First-principles data

HSE06 predicts that the H$_{\mathrm{i}}$-F$_{\mathrm{i}}$ complex in monoclinic HfO$_2$ in P2$_1$/c (total magnetization (μB): 0 for q = 0, 1 for q = -1) (remark: one charge is never the lowest (negative U)) has a mass-weighted displacement ΔQ between charge states 0 and -1 of 2.35 amu^½ Å and a largest atomic displacement between the 0 and -1 charge states of 0.19 angstrom. HSE06 predicts that the V$_{\mathrm{Si}}$-V$_{\mathrm{N}}$ complex in beta-N$_4$Si$_3$ in P6$_3$/m (N site with Si coordination number 3 and average bond distance 1.73 Å, supercell moment 1 μB for charge 0, 0 μB for charge -1, metastable atomic arrangement for charge -1) has a mass-weighted displacement ΔQ between charge states 0 and -1 of 1.42 amu^½ Å and a largest atomic displacement between the 0 and -1 charge states of 0.17 angstrom.